Simulation summary

r2SCAN+rVV10 run on amorphous La40Hf33Al27 oxide (remark: a learned potential made the glass; this method failed its lab check; its conductivities tend to be low) finished: Allen–Feldman (AF) thermal conductivity at T = 300 K = 0.757 W m-1 K-1, 300 K thermal diffusivity = 0.332 mm²/s
r2SCAN+rVV10 run on amorphous (SnO₂)₀.₅₅₇(Al₂O₃)₀.₁₉(SiO₂)₀.₁₇₇(In₂O₃)₀.₀₇₆ (remark: a learned potential made the glass; this method failed its lab check; its conductivities tend to be low) finished: Allen–Feldman (AF) thermal conductivity at T = 300 K = 0.803 W m-1 K-1, 300 K thermal diffusivity = 0.336 mm²/s
r2SCAN+rVV10 run on amorphous (TiO₂)₀.₆₃(Nb₂O₅)₀.₂₁₉(Ta₂O₅)₀.₁₅₁ (remark: a learned potential made the glass; this method failed its lab check; its conductivities tend to be low) finished: Allen–Feldman (AF) thermal conductivity at T = 300 K = 0.864 W m-1 K-1, 300 K thermal diffusivity = 0.371 mm²/s
r2SCAN+rVV10 run on amorphous Ge₂₇Sb₃₇Te₃₆ (at.%) (remark: a learned potential made the glass; this method failed its lab check; its conductivities tend to be low) finished: Allen–Feldman (AF) thermal conductivity at T = 300 K = 0.159 W m-1 K-1, 300 K thermal diffusivity = 0.125 mm²/s
r2SCAN+rVV10 run on amorphous Si₀.₈₁Mg₀.₁₉O₀.₄₂N₀.₉₃ (remark: a learned potential made the glass; this method failed its lab check; its conductivities tend to be low) finished: Allen–Feldman (AF) thermal conductivity at T = 300 K = 1.26 W m-1 K-1, 300 K thermal diffusivity = 0.591 mm²/s
r2SCAN+rVV10 run on amorphous Ge₅Sb₅₈S₃₇ (at.%) (remark: a learned potential made the glass; this method failed its lab check; its conductivities tend to be low) finished: Allen–Feldman (AF) thermal conductivity at T = 300 K = 0.163 W m-1 K-1, 300 K thermal diffusivity = 0.121 mm²/s
r2SCAN+rVV10 run on amorphous (Ta₂O₅)₀.₂₇₉(Ga₂O₃)₀.₁₉₁(TiO₂)₀.₃₂₄(SiO₂)₀.₂₀₆ (remark: a learned potential made the glass; this method failed its lab check; its conductivities tend to be low) finished: Allen–Feldman (AF) thermal conductivity at T = 300 K = 0.705 W m-1 K-1, 300 K thermal diffusivity = 0.316 mm²/s
r2SCAN+rVV10 run on amorphous Ge₈Te₃₂Se₆₀ (at.%) (remark: a learned potential made the glass; this method failed its lab check; its conductivities tend to be low) finished: Allen–Feldman (AF) thermal conductivity at T = 300 K = 0.135 W m-1 K-1, 300 K thermal diffusivity = 0.109 mm²/s
r2SCAN+rVV10 run on amorphous Ge24Si16Sb15Te45 (remark: a learned potential made the glass; this method failed its lab check; its conductivities tend to be low) finished: Allen–Feldman (AF) thermal conductivity at T = 300 K = 0.145 W m-1 K-1, 300 K thermal diffusivity = 0.117 mm²/s
r2SCAN+rVV10 run on amorphous (SiO₂)₀.₇₆₁(P₂O₅)₀.₀₈₇(MgO)₀.₁₅₂ (remark: a learned potential made the glass; this method failed its lab check; its conductivities tend to be low) finished: Allen–Feldman (AF) thermal conductivity at T = 300 K = 0.896 W m-1 K-1, 300 K thermal diffusivity = 0.500 mm²/s
r2SCAN+rVV10 run on amorphous (SiO₂)₀.₇₆₁(P₂O₅)₀.₀₈₇(CaO)₀.₁₅₂ (remark: a learned potential made the glass; the cells have voids; this method failed its lab check; its conductivities tend to be low) finished: Allen–Feldman (AF) thermal conductivity at T = 300 K = 0.824 W m-1 K-1, 300 K thermal diffusivity = 0.464 mm²/s
r2SCAN+rVV10 run on amorphous C₈₅Si₁₅ (2.808 g/cc) (remark: a learned potential made the glass; this method failed its lab check; its conductivities tend to be low) finished: Allen–Feldman (AF) thermal conductivity at T = 300 K = 1.47 W m-1 K-1, 300 K thermal diffusivity = 0.716 mm²/s
r2SCAN+rVV10 run on amorphous Hf90Al10 oxynitride with 50% N (remark: a learned potential made the glass; this method failed its lab check; its conductivities tend to be low) finished: Allen–Feldman (AF) thermal conductivity at T = 300 K = 0.793 W m-1 K-1, 300 K thermal diffusivity = 0.327 mm²/s
r2SCAN+rVV10 run on amorphous Hf₀.₅La₀.₃₉Si₀.₁₁O₀.₇₇N₀.₆₉ (remark: a learned potential made the glass; this method failed its lab check; its conductivities tend to be low) finished: Allen–Feldman (AF) thermal conductivity at T = 300 K = 0.681 W m-1 K-1, 300 K thermal diffusivity = 0.317 mm²/s
r2SCAN+rVV10 run on amorphous Si94B6 oxynitride with 82% N (remark: a learned potential made the glass; this method failed its lab check; its conductivities tend to be low) finished: Allen–Feldman (AF) thermal conductivity at T = 300 K = 1.36 W m-1 K-1, 300 K thermal diffusivity = 0.668 mm²/s
r2SCAN+rVV10 run on amorphous In₂O₃–SnO₂ (47.1 mol% In₂O₃, 52.9 mol% SnO₂) (remark: a learned potential made the glass; this method failed its lab check; its conductivities tend to be low) finished: Allen–Feldman (AF) thermal conductivity at T = 300 K = 0.791 W m-1 K-1, 300 K thermal diffusivity = 0.323 mm²/s